crystal & symmetry & case & method & remark & result & experiment \\
\hline
cubic NbGaBa2O6 & Fm-3m, No. 225 & +3% (111) biaxial strain & CHGNet 0.3.0 (machine-learned potential) & - & volume 14.2 Å³ per atom & - \\
GeSi5 & P3m1 & - & PET-OMAD-S (machine-learned potential) & - & volume 20.4 Å³ per atom & - \\
tetragonal In5PtZr & P4/mmm, No. 123 & - & HSE06 & - & density of states within about 0.2 eV of the Fermi level 0.339 states/eV per atom & - \\
rhombohedral Cd2SrTeO6 & R-3, No. 148 & - & HSE06 & - & lowest optical phonon at the zone centre (negative if imaginary) 77.50 cm⁻¹ & - \\
ReMoB2 & Amm2 & - & HSE06 & - & density of states within about 0.2 eV of the Fermi level 0.351 states/eV per atom; mean Fermi velocity 7.468 10⁵ m/s; shear modulus (Hill average) 175.6 GPa; Young's modulus (Hill average) 452.9 GPa; Poisson's ratio (Hill average) 0.289; longitudinal speed of sound in a polycrystal 6.855 km/s & - \\
rhombohedral AgCaTeI & R-3m, No. 166 & - & PET-OMat-S+D3(BJ) (machine-learned potential) & - & elastic constant C44 8.39 GPa; Poisson's ratio (Hill average) 0.312 & - \\
cubic Rb2SCl6 & Fm-3m, No. 225 & - & PET-OMat-S (machine-learned potential) & - & volume 29.5 Å³ per atom & - \\
monoclinic Hg6S2Te3Se & Cm, No. 8 & - & Stillinger-Weber (force field) & - & lowest optical phonon at the zone centre (negative if imaginary) 34.03 cm⁻¹ & - \\
PbBiO2Br & I4mm & - & HSE12s & - & calculated band gap 2.72 eV & PbBiO2Br (I4/mmm): band gap 2.47 eV \\
orthorhombic RuMn3Y2Si4 & C222, No. 21 & - & r2SCAN & - & net moment 0.81 μB per atom & - \\
rhombohedral YLi2RbCl6 & R-3, No. 148 & under an applied pressure of 2 GPa & r2SCAN+D3(BJ)-ATM & - & volume 26.1 Å³ per atom & - \\
tetragonal AlLaLi2O4 & I-42m, No. 121 & +0.8% (110) biaxial strain & r2SCAN & - & static permittivity 13.8 & - \\
orthorhombic TaBaO3 & Cmmm, No. 65 & fixed SrTaO3 cell & r2SCAN & - & mean distance to the nearest neighbour 2.180 Å; mean distance from the Ba site to its 12 nearest neighbours 2.848 Å & - \\
ScPd2Au & P4/mmm & - & PET-OMat-S (machine-learned potential) & - & lowest optical phonon at the zone centre (negative if imaginary) 111.2 cm⁻¹ & - \\
monoclinic GaSbO4 & P2_1/c, No. 14 & - & B1WC & - & calculated smallest direct gap 2.771 eV & - \\
double perovskite YBa2SbO6 & - & - & optB88-vdW & - & calculated smallest direct gap 3.737 eV & - \\
RuAg & P3m1 & - & LDA & - & density of states within about 0.2 eV of the Fermi level 1.034 states/eV per atom; largest spin moment on one atom 0.002 μB & - \\
La2YC3O9F3 & Amm2 & - & PBEsol & doubtful & hole mass (harmonic mean over directions) 2.385 m_e & - \\
WNb4 & C2/m & - & OFR2 & - & density of states within about 0.2 eV of the Fermi level 1.207 states/eV per atom & - \\
orthorhombic Co2V & Immm, No. 71 & - & PBEsol & - & Poisson's ratio (Hill average) 0.326; longitudinal speed of sound in a polycrystal 6.538 km/s; transverse speed of sound in a polycrystal 3.323 km/s; elastic Debye temperature 500.3 K & - \\
cubic CuSb & Fm-3m, No. 225 & - & PBEsol & - & volume 19.0 Å³ per atom & - \\
27R-SiC & R3m & -1% uniaxial strain along [0001] & HSE06 & - & calculated band gap 2.91 eV & unstrained SiC (4H, P63mc): band gap 3.26 eV (300 K) \\
In2Ga2S3Se & Cm & +2% biaxial strain in the (100) plane & rVV10 & - & lowest optical phonon at the zone centre (negative if imaginary) 50.83 cm⁻¹ & - \\
CaMg2Cu2 & I4/mmm & - & PBEsol & - & volume 20.1 Å³ per atom & - \\